First-principles data

We ran PBE0-1/3+SOC on C6Br4F8N2O6 (P-1) and found that its calculated band gap is 5.93 eV.
We ran HSE12s on Y2Si2O7 (Fd-3m, No. 227) (+1% strain along the [110] axis, no transverse cell relaxation) and found that its calculated band gap is 7.00 eV.
We ran WC on MgSnTe2 (P4/nmm) and found that its calculated band gap is 0.00 eV.
When 2H-BaNiO3 (P63/mmc) (+2% biaxial strain in the (0001) plane) is calculated with TASK, the calculated band gap is 1.75 eV.
When C6H7N3OS (P21/c) (at 3 GPa) is calculated with HSE06+D3, the calculated band gap is 3.16 eV.
We ran r2SCAN meta-GGA on CdMgRb2F6 (Fm-3m, No. 225) (-1% equibiaxial strain in (001)) and found that its calculated band gap is 6.03 eV.
We ran LAK on Sn2Ir (Fm-3m, No. 225) (+1.6% equibiaxial strain in (001)) and found that its calculated band gap is 0.00 eV. As measured, unstrained Sn2Ir (Fm-3m) has a band gap of 0 eV (a metal, no gap).
When VNb3As4Te4 (C2, No. 5) (under 8 GPa pressure) is calculated with HSE06 hybrid DFT, the calculated band gap is 0.00 eV.
When CuS (C2/c, No. 15) is calculated with BEEF-vdW (remark: doubtful: it relaxed to a cell whose proportions differ from the given one's by over 8%), the calculated band gap is 0.00 eV.
When GeAs4STe6 (P-3m1, No. 164) (+0.5% equibiaxial strain in (0001)) is calculated with r2SCAN0, the calculated band gap is 1.02 eV.
We ran DFT (PBEsol) on Pd7V (I4/mmm, No. 139) (+3% equibiaxial strain in (110)) and found that its calculated band gap is 0.00 eV.
We ran HSE06+D3(BJ) on C24H12Cl4N4O2S8 (P-1, No. 2) (under 1.5 GPa pressure) and found that its calculated band gap is 0.00 eV.